formula  symmetry  case  functional  remark  electron spin polarization in an energy window around EF [%]
Hf2FeCoNi2GaAl  Pmm2  on the lattice of Ti2FeCoNi2GaAl  DFT (r2SCAN)  doubtful  68.78